Calculated properties

Calculations on Mg10TlIn (C2, #5) (-3.6% (001) biaxial strain, out-of-plane dimension fixed) with r2SCAN yield an electronic density of states near the Fermi level (within about 0.4 eV) of 0.343 states/eV per atom and a mean biaxial stress (tension positive) of -4.236 GPa. With PBE, we obtain for Ga3Al3N5As (Cm, #8) (+2% (001) biaxial strain, out-of-plane dimension fixed) an electronic density of states near the Fermi level (within about 0.4 eV) of 0.046 states/eV per atom, a strain energy E_s of 10.54 meV/atom and a mean biaxial stress (tension positive) of 6.398 GPa. Calculations on MgMn4O8 (F-43m, #216) with LDA yield an electronic density of states near the Fermi level (within about 0.4 eV) of 0.428 states/eV per atom, a degree of spin polarisation around E_F of -58.03 % and a highest spin magnetic moment among all atomic sites of 2.618 μ_B. Calculations on WMoB4 (R-3m) (+0.75% biaxial strain in the (10-10) plane) with PBEsol yield an electronic density of states near the Fermi level (within about 0.4 eV) of 0.288 states/eV per atom, a strain energy E_s of 2.155 meV/atom and a mean biaxial stress (tension positive) of 5.558 GPa.